First-principles data

| crystal | space group | theory | remark | LO phonon at Γ [cm⁻¹] | measured |
|---|---|---|---|---|---|
| beta-MnS | F-43m | LDA | the same as its TO mode, since it is a metal in this method | 464 | - |
| scheelite SrWO₄ | - | HSEsol | the highest of several in any direction | 932 | - |
| rock salt InTe | - | revPBE | the same as its TO mode, since it is a metal in this method | 70.8 | - |
| Ag₂WO₄ | Pnn2 | PBEsol | the highest of several in any direction | 870 | - |
| rock salt EuSe | Fm3̄m | BEEF-vdW | the same as its TO mode, since it is a metal in this method | 120 | zone-centre LO phonon = 182 cm⁻¹ (cubic, 300 K, IR measurement) |
| chalcopyrite CuFeS₂ | - | HSE06 | the highest of several in any direction | 396 | - |
| thiospinel ZnCr₂S₄ | - | r²SCAN, with HSE06's ε∞ | the highest of several | 395 | - |
| tarapacaite (K₂CrO₄) | - | PBE+D3 | the highest of several in any direction | 962 | - |
| elpasolite Cs₂AgBiBr₆ | - | LDA | the highest of several | 190 | - |